DFT results

RPBE//r²SCAN+rVV10 gives the etch step *CuCl + *Cl → CuCl2(g) (the Cu is an adatom, and takes Cl from the terrace) on Cu(100) with 3.9 Cl per nm² on its terrace (1.01 nm² cell) (remark: not checked against measurements; the open-shell product is less sure) a reaction energy to the separated products of 1.84 eV and an E_des(product) of 2.12 eV.

rev-vdW-DF2 gives the reaction cyclo[CH(SiCl3)CHCHCHCH]* → (Cp)* + SiCl3* on Ni/Si-terminated NiSi(111) (remark: not checked against measurements) a reaction energy with each species adsorbed separately of -0.76 eV.

rev-vdW-DF2 gives the reaction CH3CH(CH3)OH* → CH3CH(CH2)OH* + H* on Ir(111) (remark: not checked against measurements) a reaction energy with each species adsorbed separately of -0.21 eV.

optB88-vdW//rev-vdW-DF2 predicts that the ligand dissociation step AlH2(Me-amd)(ad) → AlH2(ad) + Me-amd(ad) on the Al/Ir-terminated (110) face of IrAl (Me-amd: N,N'-dimethylacetamidinate) (remark: this method puts whole depositions too far uphill; a bond is so stretched that an adsorbate may be little more than its pieces) has a reaction energy with each species adsorbed separately of 0.96 eV.

optB88-vdW//r²SCAN+rVV10 gives the reaction [C2H5O]* + MoO2Cl2 → Cl* + [C2H5O]MoO2Cl at a full inhibitor layer of ethanol (bound by EtOH + OH* → C2H5O* + H2O; 5.9 per nm²) on non-crystalline HfO2 with 6.7 surface OH groups per square nanometer (lateral cell area: 1.19 nm²) (remark: not checked against measurements; one patch of a glass that a learned potential made) a reaction energy from the separated reactants to the separated products of -0.21 eV.

optB88-vdW//rev-vdW-DF2 predicts that acac* + HCOOH* → Hacac* + HCOO* on Rh(211) (Hacac: acetylacetone (enol), acac: acetylacetonate) (remark: not checked against measurements) has a reaction energy with each species adsorbed separately of -0.56 eV.

optB88-vdW//rev-vdW-DF2 gives the elementary step 1,3-cyclohexadiene* → cyclo[CCHCH2CH2CHCH]* + H* over Co(0001) (chd: 1,3-cyclohexadiene) (remark: not checked against measurements) a reaction energy with each species adsorbed separately of 0.22 eV.

r²SCAN+rVV10 gives the reaction Ru(tmm)(CO)3 → Ru(tmm)(CO)2* + CO (Ru(tmm)(CO)3 = tricarbonyl(trimethylenemethane)ruthenium) at a full inhibitor layer of trimethoxy(phenyl)silane (bound by SiPh(OMe)3 + H* → SiC8H11O2* + CH4O; 2.1 per nm²), less one molecule per cell, on amorphous SiO2 with 4.1 OH per nm² (1.45 nm² cell) (remark: not checked against measurements; one patch of a glass that a learned potential made; the reference layer relaxed to a lower form; the slab has a lower form) a ΔE, separated reactants → adsorbed products of 0.67 eV and a reaction energy from the separated reactants to the separated products of 0.81 eV.

r²SCAN+rVV10//rev-vdW-DF2 predicts that the reaction HCl* → Cl* + H* on Al-terminated θ-CuAl2(001) precovered with 5.5 Cl per nm² (1.46 nm² cell) (remark: not checked against measurements; an adsorbed state may be short-lived) has a reaction energy with each species adsorbed separately of -0.94 eV.

r²SCAN+rVV10 predicts that the reaction Hf(MeCp)2Me(OMe) → C14H19HfO* + H* (by C-H scission; Hf(MeCp)2Me(OMe) = methoxo(methyl)bis(methylcyclopentadienyl)hafnium) at a full inhibitor layer of 3-hexyne (bound by hexyne → C6H9* + ½ H2; 3.2 per nm²) on clean Ru(0001) (lateral cell area: 1.57 nm²) (remark: not checked against measurements; a product has no bond to the surface, and might desorb) has a ΔE, separated reactants → adsorbed products of 0.45 eV.

optB88-vdW//rev-vdW-DF2 predicts that the dissociation of adsorbed CH3CH into adsorbed CH3C and H on the Al/Co-terminated CoAl(110) surface (remark: not checked against measurements) has a reaction energy with each species adsorbed separately of -0.79 eV.

rev-vdW-DF2 gives the reaction CHCCH* → CHCC* + H* on Mo(321) (remark: not checked against measurements) a reaction energy with each species adsorbed separately of -0.49 eV.